Calculated properties

Formula	Space group	System	Theory	Nearest-neighbour Ar–N distance, charge state 0 [Å]
Ta3N5	Cmcm	Ar_i	DD-RSH-CAM	2.63